Simulation summary

Crystal & System & Theory & Remark & Result \\
\hline
Ru2 cluster adsorbed on the clean (-111) surface of monoclinic HfO2 & lowest-energy geometry found, no chemical reaction with the support & GGA-PBEsol & the same calculation in r2SCAN+rVV10 missed its lab check & energy per atom relative to the bulk metal 3.56 eV; binding energy per atom against free atoms (positive if bound) 4.21 eV \\
2-atom Cu cluster on bare C54-TiSi2(001) & lowest-energy structure found, surface reactions included & GGA-PBEsol & the same calculation in r2SCAN+rVV10 missed its lab check; it reacts with the surface, and a lower structure may well be missing; the thin slab distorts; the surface is metastable, as it has a lower form & energy per atom relative to the bulk metal 0.16 eV; binding energy per atom against free atoms (positive if bound) 3.92 eV \\
a 5-atom Ir cluster on α-cristobalite SiO2(101) with 4.9 F per nm² & lowest form found, unreacted with the surface & rev-vdW-DF2 & the same calculation in r2SCAN+rVV10 missed its lab check & energy per atom relative to the bulk metal 3.57 eV; binding energy per atom against free atoms (positive if bound) 4.14 eV \\
4-atom Pd nanocluster on Ru(0001) with O occupying 25% of the hcp hollows in a (2×2) superstructure & lowest-energy geometry found, no chemical reaction with the support & RPBE & the same calculation in r2SCAN+rVV10 missed its lab check; a larger cell may hold a lower, longer shape; rests on an intact structure that is metastable against reacting with the surface; this method wrongly makes the bulk metal magnetic & energy per atom relative to the bulk metal 0.41 eV \\